First-principles data

Task: estimate the RPBE//rev-vdW-DF2 result for the reaction Ru(PhEt)(chd)* → Ru(PhEt)* + chd* on Ru(0001) precovered with 10.1 H per nm² (1.59 nm² cell, PhEt: ethylbenzene, chd: 1,3-cyclohexadiene) (remark: the search may have missed a lower arrangement of the layer; only an estimate, as no saddle converged).
Answer: E_TS − E(gas-phase reactant) 3.81 eV

Q: What does optB88-vdW//rev-vdW-DF2 give for the conversion of the SiH3OC(CH3)(CHC(CH3)(O)) adsorbate to acetylacetonate and SiH3 adspecies at the Si-terminated (011) face of IrSi (Miller indices for a unit cell with b < a < c) (acac: acetylacetonate) (remark: the same calculation in rev-vdW-DF2 missed its lab check; the path may rise further; it probably has a faster way to split; only an estimate, as no saddle converged; further bonds break past the saddle)?
A: The E_TS − E(gas-phase reactant) is -0.72 eV.